Simulation summary

Within GGA-PBEsol, ZnMgSe2 (space group No. 122) is found to have an average volume per atom of 24.2 Å³/atom.

AlGaCu2OSe3 (space group No. 1) (on the lattice of Cu2InAlOSe3) was studied in HSE06 hybrid DFT, where its theoretical direct gap Eg,dir equals 1.597 eV.

Mg2HgBeS4 (space group No. 160) was studied in GGA-PBEsol, where its electron effective mass equals 0.21 m0.

CsClF6 (space group No. 148) (-0.8% biaxial strain in the (0001) plane) was studied in DD-RSH-CAM+SOC, where its theoretical VBM–CBM gap equals 6.99 eV.

Within GGA-PBEsol, ZnMnSe2 (space group No. 166) (remark: not the ground state) is found to have a polycrystalline P-wave velocity of 4.231 km/s, an aggregate shear-wave velocity VS of 2.300 km/s and a Debye temperature (elastic) of 288.4 K.

Within HSE06 hybrid DFT, GaZn2Nb (space group No. 123) is found to have a bulk elastic modulus of 134 GPa.

Within HSEsol, Al4ScCuO8 (space group No. 160) is found to have a bulk elastic modulus of 202 GPa.

Within r2SCAN meta-GGA, Ag3ZnPt4La2 (space group No. 21) (+2% biaxial strain in the (100) plane) is found to have an average DOS within approximately ±0.2 eV of the Fermi level of 0.326 states/eV per atom, an energy difference ΔE with respect to the unstrained lattice of 8.510 meV per atom and an average in-plane stress (tensile positive) of 3.223 GPa.

Within r²SCAN+D3(BJ), BiSeBr (space group No. 11) is found to have a ΔHf of -0.72 eV atom⁻¹.

Within r²SCAN+SOC, Sc3Os2Au (space group P4/mmm) is found to have an average DOS within approximately ±0.4 eV of the Fermi level of 0.431 states/eV per atom.

Within PET-OMat-S (machine-learned potential), Ca2Mn4PbGe3 (space group Amm2) is found to have a lowest Γ-point phonon frequency excluding acoustic modes (imaginary reported as negative) of 63.60 cm⁻¹.

Within HSE06 hybrid DFT, PbLa3O2 (space group No. 69) is found to have an average DOS within approximately ±0.4 eV of the Fermi level of 0.314 states/eV per atom and a highest Γ-point phonon frequency of the simulation cell of 371.8 cm⁻¹.

Within PET-MAD-S 1.6 (machine-learned potential), Mg5STe4 (space group No. 82) is found to have a bulk elastic modulus of 39 GPa.

Zn3CaTe4 (space group No. 115) was studied in mBJ, where its hole effective mass (harmonic mean over directions) equals 0.779 m0.

Within GGA-PBEsol, PtTiO4 (space group No. 109) (remark: without LO-TO splitting) is found to have a maximum zone-center phonon frequency (no LO-TO splitting) of 755 cm⁻¹.

Pt6TiMg (space group No. 123) was studied in r²SCAN+SOC, where its ΔHf equals -0.80 eV atom⁻¹.

Within PET-OMat-S (machine-learned potential), AlNiRuMo (space group No. 216) is found to have an average volume per atom of 13.7 Å³/atom.

Cu2AgSiS4 (space group No. 121) was studied in r2SCAN meta-GGA, where its ρab (phonon-limited, 300 K) equals 84.56 μΩ-cm, its c-axis electron-phonon resistivity at room temperature equals 113.6 μΩ-cm, its dimensionless electron–phonon coupling λel-ph equals 0.414 and its electronic MFP λe (T = 300 K) equals 2.695 nm.

Within AM05, In2ZnLaAl (space group No. 107) is found to have an average volume per atom of 22.6 Å³/atom.

Within SCAN, KNa2TlBr2Cl2 (space group P2/m) (remark: doubtful: it includes the strain energy of another functional's geometry) is found to have a ΔHf of -1.77 eV atom⁻¹.

Ir3Cr (space group No. 221) (-0.75% biaxial strain in the (110) plane) was studied in PET-OMat-S (machine-learned potential), where its average volume per atom equals 13.8 Å³/atom.

Within HSE12, Ga2AlP2As (space group Imm2) (+2% biaxial strain in the (010) plane) is found to have a theoretical VBM–CBM gap of 2.33 eV.

Al2NbTi (space group No. 31) was studied in HSE12s, where its average volume per atom equals 16.2 Å³/atom.

Within HSE06 hybrid DFT, SrBaK2I6 (space group No. 146) (-1.5% biaxial strain in the (0001) plane, other dimensions held) is found to have a theoretical VBM–CBM gap of 5.18 eV.